Computed values

## GaN(10-10), with one NH2 on each top Ga and one H on each top N, reaction N-Ga(NMe2)2* + NH3 → N-Ga(NH2)(NMe2)* + HNMe2 (co-reactant's ligand exchange; following N-H* + Ga(NMe2)3 → N-Ga(NMe2)2* + HNMe2; the grafted Ga is bonded to one NH and one NH2 of the surface), 0.99 nm² cell
r2SCAN+rVV10 results
reaction-induced change in the cell's outward surface dipole, with any gaseous byproduct removed, relative to the surface before the step: 0.30 e Å